First-principles data

Calculations on orthorhombic FrTlInCl$_{3}$ in No. 65 with DFT (r2SCAN) yield a mean electron effective mass of 0.56 electron masses.

With BEEF-vdW, we obtain for MgNbVO2F8 in Cm a computed band gap of 2.58 eV.

Calculations on rhombohedral Mg$_{2}$Zn$_{3}$S$_{5}$ in No. 160 with hybrid DFT (HSE06) yield a volume of 21.0 Å³ per atom.

With hybrid DFT (HSE06), we obtain for NbZrTa2Si2 in Fmm2 a volume of 16.7 Å³ per atom.

Calculations on monoclinic CoAsO$_{4}$ in No. 12 with HSE06+D3(BJ) yield a lowest optical phonon at the zone centre (negative if imaginary) of 253.1 cm⁻¹.

Calculations on orthorhombic La$_{2}$Ir$_{2}$Ni in No. 71 (+4.5% (001) biaxial strain, out-of-plane dimension fixed) with PET-OMat-S (machine-learned potential) (remark: without LO-TO splitting) yield a highest zone-center phonon frequency of 171 cm⁻¹.

With SevenNet-0 (machine-learned potential), we obtain for KHI2 in I4/mcm (remark: without LO-TO splitting) a highest zone-center phonon frequency of 702 cm⁻¹.

Calculations on rhombohedral MnRu$_{2}$Al in No. 166 with DFT (LDA) (remark: doubtful: it includes the strain energy of another functional's geometry) yield a formation energy of -0.31 eV per atom.

Calculations on hexagonal titanium monoarsenide in No. 187 ((0001) in-plane biaxial strain of -1%) with MACE-MPA-0 (machine-learned potential) yield an energy relative to the unstrained cell of 1.107 meV/atom and a mean in-plane stress, positive in tension of -1.034 GPa.

With DFT-PBEsol, we obtain for elpasolite Cs2KInF6 in Fm-3m (remark: without LO-TO splitting) a highest zone-center phonon frequency of 491 cm⁻¹.

With PET-MAD-S 1.6 (machine-learned potential), we obtain for trigonal SiGe$_{2}$ in No. 164 a mean lattice thermal conductivity at 300 K of 47.48 W/(m K), a lattice thermal conductivity across the c axis at 300 K of 51.53 W/(m K), a lattice thermal conductivity along the c axis at 300 K of 39.38 W/(m K) and a mean lattice thermal conductivity at 300 K with a single isotope of each element of 53.19 W/(m K).

With B3PW91, we obtain for Al7P2As3Sb2 in R3m a computed smallest direct gap of 1.699 eV.

Calculations on trigonal InGa$_{2}$Al$_{3}$As$_{6}$ in No. 156 (+4.5% (0001) biaxial strain, out-of-plane dimension fixed) with PET-OMAD-S+D3(BJ) (machine-learned potential) (remark: without LO-TO splitting) yield a highest zone-center phonon frequency of 347 cm⁻¹.

Calculations on tetragonal MgCdSi$_{2}$P$_{4}$ in No. 82 (+2.4% (001) biaxial strain, out-of-plane dimension fixed) with HISS yield a lowest optical phonon at the zone centre (negative if imaginary) of 101.7 cm⁻¹.

With rSCAN, we obtain for rhombohedral MgHf$_{2}$C in No. 160 a density of states within about 0.2 eV of the Fermi level of 0.590 states/eV per atom and a mean Fermi velocity of 3.723 10⁵ m/s.

Calculations on trigonal Ba$_{2}$BO$_{3}$Br in No. 164 with TM yield a hole mass (harmonic mean over directions) of 1.672 m_e.

With DFT (r2SCAN), we obtain for tetragonal ScRhAg$_{2}$ in No. 139 a volume of 16.7 Å³ per atom.

Calculations on orthorhombic Be$_{2}$PN$_{3}$ in No. 36 (uniaxial [001] strain of -0.75%) with rMS-RPBEl yield a volume of 7.9 Å³ per atom.

Calculations on monoclinic GaAl$_{5}$Sb$_{5}$As in No. 8 with PET-OMAD-S (machine-learned potential) yield a lowest optical phonon at the zone centre (negative if imaginary) of 49.17 cm⁻¹.

With hybrid DFT (HSE06), we obtain for trigonal MgLaCu$_{2}$Zn$_{2}$ in No. 164 a formation energy of -0.23 eV per atom.

Calculations on hexagonal Sc$_{3}$Pd$_{2}$Mg$_{3}$Si in No. 189 with DFT (LDA) (remark: doubtful) yield a density of states within about 0.2 eV of the Fermi level of 0.654 states/eV per atom.

With DFT-PBEsol, we obtain for tetragonal Sc$_{3}$MoRu$_{4}$ in No. 123 (remark: without LO-TO splitting) a highest zone-center phonon frequency of 320 cm⁻¹.

Calculations on SnSi4C5 in Imm2 with hybrid DFT (HSE06) yield a computed band gap of 1.70 eV.

With MACE-MPA-0+D3(BJ) (machine-learned potential), we obtain for trigonal InGaSeTe in No. 156 an elastic constant C44 of 8.19 GPa and a Poisson's ratio (Hill average) of 0.285.

Calculations on rhombohedral Ba$_{2}$AuCu in No. 160 (uniaxial [1$\bar{1}$00] strain of -1.2%) with PET-OMAD-S (machine-learned potential) (remark: without LO-TO splitting) yield a highest zone-center phonon frequency of 151 cm⁻¹.

Calculations on tetragonal MgCdS$_{2}$ in No. 115 ((001) in-plane biaxial strain of -2.4%) with mBEEF yield an energy relative to the unstrained cell of 5.756 meV/atom and a mean in-plane stress, positive in tension of -1.392 GPa.

With DFT-PBEsol, we obtain for KClF6 in R-3 (+2.25% uniaxial strain along [11-20]) a computed smallest direct gap of 3.338 eV.

With MS-B86bl, we obtain for tetragonal CaGaN in No. 129 a computed band gap of 0.00 eV.

Calculations on Hf2SiPTe2 in P-4m2 with rev-vdW-DF2 (remark: without LO-TO splitting) yield a highest zone-center phonon frequency of 368 cm⁻¹.

Calculations on CrB-type YSi in Cmcm with DFT-PBEsol yield a volume of 21.1 Å³ per atom.

With DFT-PBEsol, we obtain for orthorhombic MgZn$_{2}$Se$_{3}$ in No. 44 a transverse speed of sound in a polycrystal of 2.208 km/s and an elastic Debye temperature of 257.0 K.

Calculations on orthorhombic Ta$_{2}$PdSi$_{2}$ in No. 71 with hybrid DFT (HSE06) yield a bulk modulus of 226 GPa.